Computed values

Task: estimate the DFT (PBE) result for the (10$\bar{1}$0) surface plane of hexagonal FeSi (P6$_{3}$/mmc, #194) (slab thickness = 7.2 Å) (remark: doubtful).
Answer: spin polarisation in the vicinity of the Fermi level -29.93 %

Q: What does PBE+U give for the (100) surface plane of rutile VO$_{2}$ (slab thickness = 9.2 Å)?
A: The spin polarisation in the vicinity of the Fermi level is 100 % and the maximum spin magnetic moment on a single atom is 1.445 μB.